SrAuSi3 (I4mm), +1.5% biaxial strain in the (001) plane by r²SCAN → DOS near E_F (about ±0.2 eV) 0.258 states/eV per atom, average of the two in-plane principal stresses (tension taken as positive) 2.116 GPa
ReS2Se2Ta (No. 187) by PBE+D3(BJ) → DOS near E_F (about ±0.2 eV) 0.683 states/eV per atom, spin polarization ratio near the Fermi energy 20.87 %, highest spin magnetic moment among all atomic sites 0.292 μB
Ta2MoOs (Fm-3m) by PBEsol → DOS near E_F (about ±0.2 eV) 0.281 states/eV per atom, ⟨v_F⟩ 5.257 10⁵ m/s
rhombohedral Sb (R-3m), +1.5% uniaxial strain along [11-20], other dimensions held by r²SCAN (remark: doubtful) → DOS near E_F (about ±0.2 eV) 0.054 states/eV per atom
Ti2V2WMo (C2/m) by LDA → DOS near E_F (about ±0.2 eV) 1.232 states/eV per atom
AgFeSi2 (No. 31), 6 GPa by PBEsol → DOS near E_F (about ±0.2 eV) 0.258 states/eV per atom, spin polarization ratio near the Fermi energy 41.54 %, highest spin magnetic moment among all atomic sites 1.039 μB
Ru2GeSi (P4/mmm), at 8 GPa by r²SCAN → DOS near E_F (about ±0.2 eV) 0.142 states/eV per atom
Hf2MoRu3Si3 (No. 38) by BLYP → DOS near E_F (about ±0.2 eV) 0.630 states/eV per atom
AgCuSnBi (P3m1) by rSCAN → DOS near E_F (about ±0.2 eV) 0.362 states/eV per atom
Ca3Pb (No. 221) by AM05 (remark: doubtful) → DOS near E_F (about ±0.2 eV) 0.293 states/eV per atom
rock-salt HfN (Fm-3m), -0.8% biaxial strain in the (001) plane by PBE → DOS near E_F (about ±0.2 eV) 0.305 states/eV per atom, ⟨v_F⟩ 10.77 10⁵ m/s, ΔE vs. the undeformed cell 3.211 meV per atom, average of the two in-plane principal stresses (tension taken as positive) -5.506 GPa
ordered Zr0.75Ti0.25N (No. 123) by PBE → DOS near E_F (about ±0.2 eV) 0.383 states/eV per atom
Mo2ReS8W, sheet by GFN1-xTB (tight binding) → DOS near E_F (about ±0.2 eV) 0.303 states/eV per atom
N3V2Zr (No. 139) by AM05 → DOS near E_F (about ±0.2 eV) 0.656 states/eV per atom
Au3CuSn4 (No. 10), +1.5% uniaxial deformation along [001] by PBEsol → DOS near E_F (about ±0.2 eV) 0.335 states/eV per atom, ΔE vs. the undeformed cell 0.467 meV per atom, uniaxial stress σ (positive in tension) 0.514 GPa
BN2Sc (No. 187) by PBE+D2 → DOS near E_F (about ±0.2 eV) 0.399 states/eV per atom, ⟨v_F⟩ 1.775 10⁵ m/s